Calculated properties

compound & method & remark & lg(k$_{fwd}$/s⁻¹) at 200 °C & lg(k$_{fwd}$/s⁻¹) at 300 °C & lg(k$_{fwd}$/s⁻¹) at 400 °C & log10 of the reverse rate constant in s⁻¹ at 300 °C, per site at unit coverages \\
\hline
the reaction CH3NC(CH3)NCH* → CH3NC(CH3)NC* + H* on Ir(111) & harmonic transition-state theory on r2SCAN+rVV10//rev-vdW-DF2 & the same calculation in rev-vdW-DF2 missed its lab check on barriers & 6.3 & 7.5 & 8.3 & 5.2 \\